First-principles data

beta-Ga2O3, interstitial Ag, most stable configuration on the diffusion path / r²SCAN (remark: not checked against measurements) / lowest principal value of the elastic dipole (positive if it expands the crystal) (charge +1, Fermi level at the valence band top) 13.4 eV / middle principal value of the elastic dipole (positive if it expands the crystal) (charge +1, Fermi level at the valence band top) 17.3 eV / highest principal value of the elastic dipole (positive if it expands the crystal) (charge +1, Fermi level at the valence band top) 25.1 eV
wurtzite GaN (P63mc), F on N's site next to P on N's site, in its lowest form at each charge / r²SCAN (remark: not checked against measurements) / lowest principal value of the elastic dipole (positive if it expands the crystal) (charge +2, Fermi level at the valence band top) 20.1 eV / middle principal value of the elastic dipole (positive if it expands the crystal) (charge +2, Fermi level at the valence band top) 27.8 eV / highest principal value of the elastic dipole (positive if it expands the crystal) (charge +2, Fermi level at the valence band top) 29.8 eV
4H-SiC (P63mc), As–vacancy defect pair (As_Si–V_C), lowest-energy configuration for each charge state / DD-r2SCAN (remark: not checked against measurements) / lowest principal value of the elastic dipole (positive if it expands the crystal) (charge +1, Fermi level at the valence band top) -4.7 eV / middle principal value of the elastic dipole (positive if it expands the crystal) (charge +1, Fermi level at the valence band top) -4.7 eV / highest principal value of the elastic dipole (positive if it expands the crystal) (charge +1, Fermi level at the valence band top) 15.3 eV
Hf1 O4 Zr1 (Pc), native O interstitial, chemically ordered alloy, most stable configuration at every charge state / r²SCAN (remark: not checked against measurements) / lowest principal value of the elastic dipole (positive if it expands the crystal) (charge -2, Fermi level at the valence band top) 1.1 eV / middle principal value of the elastic dipole (positive if it expands the crystal) (charge -2, Fermi level at the valence band top) 7.4 eV / highest principal value of the elastic dipole (positive if it expands the crystal) (charge -2, Fermi level at the valence band top) 19.4 eV
monoclinic HfO2 (P21/c), native O interstitial, lowest-energy configuration for each charge state / r²SCAN (remark: the supercell may bias an open shell's anisotropy; not checked against measurements) / lowest principal value of the elastic dipole (positive if it expands the crystal) (charge +1, Fermi level at the valence band top) 1.1 eV / middle principal value of the elastic dipole (positive if it expands the crystal) (charge +1, Fermi level at the valence band top) 11.4 eV / highest principal value of the elastic dipole (positive if it expands the crystal) (charge +1, Fermi level at the valence band top) 13.2 eV
diamond cubic Si, substitutional vanadium, lowest-energy configuration for each charge state / HSE (remark: the spin is unsure) / lowest principal value of the elastic dipole (positive if it expands the crystal) (charge 0) 2.8 eV / middle principal value of the elastic dipole (positive if it expands the crystal) (charge 0) 2.8 eV / highest principal value of the elastic dipole (positive if it expands the crystal) (charge 0) 5.4 eV
β-Si3N4, Al–vacancy defect pair (Al_Si–V_N), lowest-energy configuration for each charge state / DD-r2SCAN (remark: the supercell may bias an open shell's anisotropy; not checked against measurements) / lowest principal value of the elastic dipole (positive if it expands the crystal) (charge -1, Fermi level at the valence band top) -4.7 eV / middle principal value of the elastic dipole (positive if it expands the crystal) (charge -1, Fermi level at the valence band top) 4.5 eV / highest principal value of the elastic dipole (positive if it expands the crystal) (charge -1, Fermi level at the valence band top) 9.9 eV
periclase (MgO), B atom occupying a Mg lattice site, lowest-energy configuration for each charge state / HSE (remark: not checked against measurements) / lowest principal value of the elastic dipole (positive if it expands the crystal) (charge -1, Fermi level at the valence band top) 5.1 eV / middle principal value of the elastic dipole (positive if it expands the crystal) (charge -1, Fermi level at the valence band top) 14.4 eV / highest principal value of the elastic dipole (positive if it expands the crystal) (charge -1, Fermi level at the valence band top) 14.4 eV
wurtzite AlN (P63mc), Pt atom occupying an Al lattice site, lowest-energy configuration for each charge state / r²SCAN (remark: not checked against measurements) / lowest principal value of the elastic dipole (positive if it expands the crystal) (charge +1, Fermi level at the valence band top) 7.6 eV / middle principal value of the elastic dipole (positive if it expands the crystal) (charge +1, Fermi level at the valence band top) 8.2 eV / highest principal value of the elastic dipole (positive if it expands the crystal) (charge +1, Fermi level at the valence band top) 8.2 eV
sapphire (Al2O3), vacancy–vacancy defect pair (V_Al–V_O), lowest-energy configuration for each charge state / HSE (remark: not checked against measurements) / lowest principal value of the elastic dipole (positive if it expands the crystal) (charge -1, Fermi level at the valence band top) 2.3 eV / middle principal value of the elastic dipole (positive if it expands the crystal) (charge -1, Fermi level at the valence band top) 5.8 eV / highest principal value of the elastic dipole (positive if it expands the crystal) (charge -1, Fermi level at the valence band top) 13.9 eV
Ga1 In1 O4 Zn1 (P2/m), Li–Zn defect pair (Li_Zn–Zn_Ga), ordered cation sublattice, most stable configuration taken separately for each charge state / HSEsol (remark: the supercell may bias an open shell's anisotropy; not checked against measurements) / lowest principal value of the elastic dipole (positive if it expands the crystal) (charge -1, Fermi level at the valence band top) -0.5 eV / middle principal value of the elastic dipole (positive if it expands the crystal) (charge -1, Fermi level at the valence band top) 2.1 eV / highest principal value of the elastic dipole (positive if it expands the crystal) (charge -1, Fermi level at the valence band top) 2.5 eV
bixbyite Sc2O3, interstitial C, most stable configuration on the diffusion path / HSE (remark: a rival form or path lies close; not checked against measurements) / lowest principal value of the elastic dipole (positive if it expands the crystal) (charge +4, Fermi level at the valence band top) 15.5 eV / middle principal value of the elastic dipole (positive if it expands the crystal) (charge +4, Fermi level at the valence band top) 20.7 eV / highest principal value of the elastic dipole (positive if it expands the crystal) (charge +4, Fermi level at the valence band top) 22.9 eV
B1 N1 (F-43m), O–H defect pair (O_N–H_i), lowest-energy configuration for each charge state / r²SCAN (remark: the pair may not be bound; not checked against measurements) / lowest principal value of the elastic dipole (positive if it expands the crystal) (charge +2, Fermi level at the valence band top) 5.3 eV / middle principal value of the elastic dipole (positive if it expands the crystal) (charge +2, Fermi level at the valence band top) 7.8 eV / highest principal value of the elastic dipole (positive if it expands the crystal) (charge +2, Fermi level at the valence band top) 25.7 eV
alpha-quartz SiO2, Si monovacancy, lowest-energy configuration for each charge state / DD-r2SCAN (remark: depends on the cell's size; not checked against measurements) / lowest principal value of the elastic dipole (positive if it expands the crystal) (charge 0) -23.5 eV / middle principal value of the elastic dipole (positive if it expands the crystal) (charge 0) 0.6 eV / highest principal value of the elastic dipole (positive if it expands the crystal) (charge 0) 12.4 eV
cubic In2O3, F–N defect pair (F_O–N_O), lowest-energy configuration for each charge state / DD-r2SCAN (remark: the supercell may bias an open shell's anisotropy; not checked against measurements) / lowest principal value of the elastic dipole (positive if it expands the crystal) (charge +1, Fermi level at the valence band top) 3.6 eV / middle principal value of the elastic dipole (positive if it expands the crystal) (charge +1, Fermi level at the valence band top) 4.2 eV / highest principal value of the elastic dipole (positive if it expands the crystal) (charge +1, Fermi level at the valence band top) 8.2 eV
zinc-blende InP (F-43m), interstitial H, in the lowest form on its migration path / HSE (remark: the same calculation in r2SCAN missed its lab check) / lowest principal value of the elastic dipole (positive if it expands the crystal) (charge +1, Fermi level at the valence band top) 5.1 eV / middle principal value of the elastic dipole (positive if it expands the crystal) (charge +1, Fermi level at the valence band top) 5.1 eV / highest principal value of the elastic dipole (positive if it expands the crystal) (charge +1, Fermi level at the valence band top) 8.4 eV
C (Fd-3m), B on C's site next to Si on C's site, in its lowest form at each charge / HSE / lowest principal value of the elastic dipole (positive if it expands the crystal) (charge +1, Fermi level at the valence band top) 16.9 eV / middle principal value of the elastic dipole (positive if it expands the crystal) (charge +1, Fermi level at the valence band top) 35.2 eV / highest principal value of the elastic dipole (positive if it expands the crystal) (charge +1, Fermi level at the valence band top) 35.2 eV
baddeleyite (ZrO2), interstitial F, lowest-energy configuration for each charge state / HSE (remark: not checked against measurements) / lowest principal value of the elastic dipole (positive if it expands the crystal) (charge -1, Fermi level at the valence band top) 1.0 eV / middle principal value of the elastic dipole (positive if it expands the crystal) (charge -1, Fermi level at the valence band top) 2.4 eV / highest principal value of the elastic dipole (positive if it expands the crystal) (charge -1, Fermi level at the valence band top) 5.3 eV
fcc Rh, Pt–vacancy defect pair (Pt_Rh–V_Rh), most stable configuration on the diffusion path / GGA-PBEsol (remark: a rival form or path lies close; this method missed its lab check) / lowest principal value of the elastic dipole (positive if it expands the crystal) -6.4 eV / middle principal value of the elastic dipole (positive if it expands the crystal) -6.4 eV / highest principal value of the elastic dipole (positive if it expands the crystal) -6.1 eV
tetragonal GeO2, interstitial N, most stable configuration on the diffusion path / r²SCAN (remark: not checked against measurements) / lowest principal value of the elastic dipole (positive if it expands the crystal) (charge -1, Fermi level at the valence band top) 10.0 eV / middle principal value of the elastic dipole (positive if it expands the crystal) (charge -1, Fermi level at the valence band top) 15.8 eV / highest principal value of the elastic dipole (positive if it expands the crystal) (charge -1, Fermi level at the valence band top) 35.6 eV
hcp Ru (P63/mmc), Cr on Ru's site next to a vacancy of Ru, in the lowest form on its migration path / GGA-PBEsol (remark: a rival form or path lies close; this method missed its lab check) / lowest principal value of the elastic dipole (positive if it expands the crystal) -13.2 eV / middle principal value of the elastic dipole (positive if it expands the crystal) -12.6 eV / highest principal value of the elastic dipole (positive if it expands the crystal) -12.6 eV
zinc-blende SiGe (F-43m), Zn on Si's site, an ordered alloy, in its lowest form at each charge / r²SCAN (remark: not checked against measurements) / lowest principal value of the elastic dipole (positive if it expands the crystal) (charge -1, Fermi level at the valence band top) -3.7 eV / middle principal value of the elastic dipole (positive if it expands the crystal) (charge -1, Fermi level at the valence band top) 3.8 eV / highest principal value of the elastic dipole (positive if it expands the crystal) (charge -1, Fermi level at the valence band top) 3.8 eV
diamond-cubic Ge (Fd-3m), interstitial O, lowest-energy configuration for each charge state / r²SCAN / lowest principal value of the elastic dipole (positive if it expands the crystal) (charge 0) 2.5 eV / middle principal value of the elastic dipole (positive if it expands the crystal) (charge 0) 2.6 eV / highest principal value of the elastic dipole (positive if it expands the crystal) (charge 0) 13.5 eV